With r²SCAN+rVV10, we obtain for Td-tantalum iridium telluride a mean Bader charge (Ir) of -0.53 e, a mean Bader charge (Ta) of 1.43 e and a mean Bader charge (Te) of -0.22 e.